Task: estimate the DFT (r2SCAN) result for orthorhombic FeRu3O8 (Immm).
Answer: highest magnetic moment on any atom 3.68 Bohr magnetons, net magnetization 0.21 T, unsigned degree of spin polarisation at EF 18 % and min(E_non-FM) − EFM 36.9 meV per magnetic atom

Task: estimate the an optimally tuned hybrid (PBE-based, with a spin-orbit correction) result for cubic K2Pb2O3 (I213).
Answer: theoretical energy difference ΔEg between the smallest direct and fundamental band gaps using the optimally tuned (OT) hybrid 0.02 eV